Computed values

crystal & system & theory & remark & result \\
\hline
interface between Zr$_5$Si$_3$ and Si(110), with As segregated at the interface & - & r²SCAN with HSE06 band edges & this method failed its lab check & Schottky barrier to the conduction band 0.32 eV; Schottky barrier to the valence band 0.80 eV \\
interface between CoSi and Si(100), with Bi segregated at the interface & - & r2SCAN & - & specific interfacial energy 1.63 J/m2 \\
interface between Pt(111) and SiC(110) (zinc blende structure) & - & r²SCAN+rVV10 & this method failed its lab check & work of interfacial separation per unit area 4.19 J/m2; work of adhesion (capped at twice the metal surface energy) 4.19 J/m2; contact angle 5 deg \\
interface between CaGe$_2$ and F-terminated diamond(110) & - & r2SCAN & - & specific interfacial energy -7.44 J/m2 \\
tetragonal Co$_2$B(101) on orthorhombic MoP$_2$(010) & - & r²SCAN+rVV10 & - & interface separation energy 2.97 J/m2; closest atomic contact across the interface 2.04 Å; ΔΦ (Co$_2$B relative to MoP$_2$) -0.41 eV \\
rhombohedral KErTe$_2$(10$\bar{1}$4) on monoclinic Y$_2$SiO$_5$(20$\bar{1}$) & - & r²SCAN+rVV10 & - & interface separation energy 0.78 J/m2; closest atomic contact across the interface 2.02 Å; interface dipole Δ 0.41 eV \\
orthorhombic Ga(001) contact to tetragonal WO$_3$(001) & - & r²SCAN+rVV10 with HSE06 band edges & this method failed a lab check: a barrier's change between two metals on one substrate & Schottky barrier to the conduction band -0.76 eV; Schottky barrier to the valence band 2.42 eV \\
tetragonal CoPt(100) on orthorhombic Sc$_2$S$_3$(001) & - & r²SCAN+rVV10 & - & closest atomic contact across the interface 2.40 Å; interface dipole Δ 0.20 eV \\
C2/m CuAl(001) on P-4m2 InGaP2(100) [zincblende (110)] & - & r²SCAN+rVV10 with HSE06 band edges & this method failed a lab check: a barrier's change between two metals on one substrate & Schottky barrier to the conduction band 0.81 eV; Schottky barrier to the valence band 0.97 eV \\
Al_Ge or Al_Si at the Ge/Si(110) interface & 1.59 × 10¹⁴ atoms per square centimeter & r2SCAN & - & ΔE vs. main interface site (Si site, Si interior) 0.58 eV; E(Si site, 5th atomic layer of Si) − E(main interface site) 0.56 eV; energy for Si-site substitution in the third atomic layer of Si with respect to the main interfacial site 0.50 eV; site energy when replacing a host atom in the second silicon atomic layer, with the main interface site taken as zero 0.46 eV; relative energy when substituting for Si in the first Si atomic layer (main interface site = 0) 0.32 eV; relative energy when substituting for Ge in the first Ge atomic layer (main interface site = 0) 0.12 eV \\
hydrogen interstitial at the NiGe(101)/Ge(111) interface & 1.79 × 10¹⁴ atoms per square centimeter & r2SCAN & an idealized interface; this method failed its lab check & segregation energy from bulk Ge -1.61 eV; interface segregation energy with respect to a bulk-like site in NiGe -0.73 eV; impurity energy in bulk NiGe relative to bulk germanium -0.87 eV \\
crystalline TiC/a-Al$_2$O$_3$ stack, with 7 interfacial O atoms per nm² & - & r²SCAN with HSE06 band edges & a learned potential made the glass; doubtful & Schottky barrier to the valence band 4.156 eV \\